Compound, Space group, Method, Remark, E_f [eV/atom]
ZnSnN2, Pca21, PBE+D3(BJ), doubtful: it includes the strain energy of another functional's geometry, 0.07
Cs2Ni3Se4, No. 69, DFT-PBE, -, -0.66
ScAlO3, R3c, SevenNet-0 (machine-learned potential), -, -3.28
ScAlIn2O6, No. 146, DFT-r2SCAN, doubtful: it includes the strain energy of another functional's geometry, -2.69